At the r²SCAN+rVV10 level, an unsupported 6-cation-layer HfO₂ (001) slab cleaved from the monoclinic P21/c phase (dopants in the surface cation layer: 1 Ti for Hf in a bare 2×1 cell of 53 Å²) (remark: not checked against measurements; includes a lasting rearrangement of the host) shows a solution energy with chemical potentials set by rutile TiO₂ and m-HfO₂ of -0.574 eV per Ti and a doping-induced change in the vacuum level difference (dopant-side surface minus opposite surface) of 0.36 eV.

At the PBEsol on r²SCAN+rVV10 geometries level, a free-standing (101) film of 6 cation layers cut from tetragonal (P42/nmc) Hf0.5Zr0.5O2 (indexed on a 3.6 × 3.6 × 5.2 Å cell, Hf and Zr in alternate planes, with 2 H2O taken up on each face, doped with 1 Ti for Hf per 45 Å² cell, dopants in the middle layers) (remark: not checked against measurements; the doped film is only metastable) shows a solution energy with chemical potentials set by rutile TiO₂ and m-HfO₂ of 0.144 eV per Ti.

At the LDA on r²SCAN+rVV10 geometries level, a freestanding (101)-oriented tetragonal ZrO₂ (P42/nmc) thin film with a thickness of 6 cation layers (indexed on a 3.6 × 3.6 × 5.2 Å cell, with 2 H2O taken up on each face, doped with 1 Ti for Zr per 45 Å² cell, dopants in the outermost cation layer) (remark: not checked against measurements) shows a solution energy with chemical potentials set by rutile TiO₂ and m-ZrO₂ of -0.240 eV per Ti.